Computed values

| compound | space group | system | theory | remark | result |
|---|---|---|---|---|---|
| CaC2 | I4/mmm | +1.5% biaxial strain in the (001) plane | PBEsol | - | hole mass (harmonic mean over directions) 2.277 m_e; energy relative to the unstrained cell 2.549 meV/atom; mean in-plane stress, positive in tension 1.817 GPa |
| C₈H₆O₄S₂W | No. 2 | at 1 GPa | r2SCAN+D3(BJ) | doubtful: the cell isn't fully relaxed | electron effective mass 3.04 electron masses |